DFT results

tetragonal copper oxide CuO (space group P4_2/mmc) (+1% biaxial strain in the (001) plane) was studied in DFT (LDA), where its calculated band gap equals 0.00 eV.
tetragonal lanthanum yttrium aluminum oxide LaYAl2O6 (space group I-42m) (+2.4% uniaxial strain along [110]) was studied in DFT-PBEsol, where its mean transverse strain equals -0.607 %.